Calculations on CuAu-ordered InGaP$_2$ (#115) with OFR2 yield a formation energy from the elements of -0.4 eV per atom. With r2SCAN+D3(BJ), we obtain for AsCd$_{2}$ClI$_{2}$Mg (Pm) a computed direct band gap of 1.484 eV. With HSE, we obtain for SnGe5S2Te4 (Cm) (-1% uniaxial strain along [100]) a computed bandgap of 0.7 eV. With SOGGA11, we obtain for KAlGeO$_4$ (#82) a hole conductivity effective mass (directional harmonic mean) of 3.139 m₀. Calculations on Al2Te2BrI (Cm) with rVV10 yield a lowest zone-centre optic mode frequency (negative when imaginary) of 33.79 1/cm. With PET-MAD-S 1.6+D3(BJ) (machine-learned potential), we obtain for LiRhSe$_2$ (#160) an atomic volume of 19 Å3/atom. With r²SCAN, we obtain for Zn2Si (Fm-3m) an atomic volume of 17 Å3/atom. Calculations on Zn$_5$S$_2$SeTe$_2$ (#8) (+2% biaxial strain in the (001) plane) with DD-r2SCANH+SOC yield a computed bandgap of 2.2 eV.